formula	space group	functional	remark	energy of mixing from Fe2Al3 and Mn2Al3 in the I4/mmm structure [meV/atom]
MnFe3Al6	Amm2, No. 38	AM05	doubtful: it includes the strain energy of another functional's geometry	7.147